Calculated properties

Sr2TbAlSe5 (#36), point defect Al_Tb, under the most favorable growth conditions for the defect
functional: r2SCAN+rVV10 with HSE06 band edges
midgap formation energy: 0.73 eV

barium nickel tungstate (Ba2NiWO6) (#225), (1 1 0)-oriented surface, 2 O termination above Ba2NiWO2
functional: r2SCAN+U
energy of occupied surface states above the valence band maximum: 0.56 eV
empty surface state depth below E_C: 0.73 eV
half the trace of the surface stress tensor (tensile positive): 0.3 N/m

CaRhIn4(1 0 1) (#51), Ca termination above In
functional: r²SCAN
E_vac − E_F: 3.46 eV

2H-molybdenum sulfoselenide (#186), point defect v_Se
functional: HSE06
acceptor level (0/-) above E_v: 0.83 eV
acceptor level (0/-) below E_c: 0.53 eV

FeSi2 (Cmce), (110) surface, ending in Si over Si and Si
functional: r²SCAN
outward displacement of the outermost Si atoms relative to the slab centre: -0.17 Å

BaZnMo2O8(01-12) (#164), 2 O termination above O
functional: r²SCAN
outward displacement of the outermost O atoms relative to the slab centre: -0.07 Å

β-gallium sesquioxide (#12), Mg_Ga–Ca_Ga center
functional: HSE06
remark: the host may rearrange around Ca_Ga–Mg_Ga(+1)
pairing energy (isolated defects minus complex) for Fermi level at the host's own trapped hole's level: 0.25 eV

Ag2CdSnS4 (I-42m), Dy on Cd's site, in the growth that favours it most
functional: r2SCAN+rVV10 with HSE06 band edges
energy of formation for net charge +1 with the electron chemical potential at the VBM: 0.40 eV
energy of formation for net charge 0 with the electron chemical potential at the VBM: 1.69 eV
energy of formation for net charge -1 with the electron chemical potential at the VBM: 3.53 eV

Ba2ZnF6(3 1 1) (#64), half a layer of F termination above 2 F and 2 F, from the bulk band edges
functional: r²SCAN
E_vac − E_CBM: 1.59 eV

Ca6In2O(1 0 0) (#225), Ca termination above 2 In and, on the other side, Ca4O termination above Ca
functional: r²SCAN
average surface formation energy: 0.67 J/m^2
average of the principal surface stresses (mean of both faces, tension positive): -0.1 N/m

RbBiCr4O14 (#14), point defect H_i
functional: r2SCAN with HSE06 band edges
number of unpaired spins in charge state +1: 0.00
number of unpaired spins in charge state 0: 1

rhombohedral yttrium oxide fluoride (#166), vacancy-mediated Sn diffusion on the Y sublattice, -2 charge state
functional: HSE06
(0 0 1) in-plane migration barrier: 3.08 eV
highest transition-state energy among solute hops: 1.90 eV

Nd(NH2SO3)3·2H2O (#2)
functional: HSE06
remark: 4f levels left out
computed monolayer bandgap E_g: 6.85 eV

CoxGa1−xPt3 (x = 0.25) (#221), configurationally random alloy
functional: r²SCAN
ΔE_mix: 14.3 meV atom⁻¹
regular-solution interaction parameter: 0.305 eV per shared site
net spin magnetic moment per atom: 0.21 μB/atom
mass density: 18.25 g/cc
relative volume deviation from Vegard's law: 0.1 %

C15 ZrZn2(1 1 0) (#227), half a layer of Zn termination above ZrZn
functional: r²SCAN
surface energy σ: 1.74 J/m^2

Cd0.875Sn0.125S (P63mc), random alloy
functional: r2SCAN+rVV10
remark: The cell didn't keep the structure that is given, since its atoms moved up to 1.8 Å from their sites, so its values are those of a distorted form
ΔE_mix: 18.4 meV atom⁻¹
regular-solution interaction parameter: 0.336 eV per shared site
mass density: 4.77 g/cc
relative volume deviation from Vegard's law: -1.7 %